A surface Ru atom (bonded to 9 Ru, and to C of the adsorbate; level with the adsorbate-free surface's top heavy atom; one of 4 alike) beside intact adsorbed PhSH on clean Ru(0001) (θ = 0.99 nm⁻²) was studied in r2SCAN ΔSCF on r2SCAN+rVV10 geometries (remark: its lab check passed, but had no case like this; at best metastable, as a reacted form is lower), where its Ru 3d5/2 core-electron binding energy (CEBE) from EF on a scale anchored to one measured line equals 279.72 eV, its XPS chemical shift of Ru 3d5/2 from the substrate component equals -0.28 eV, its Ru 3d5/2 BE shift from the substrate line (initial-state part only) equals -0.26 eV and its final-state component of the Ru 3d5/2 CLS (referenced to the substrate line) equals -0.02 eV.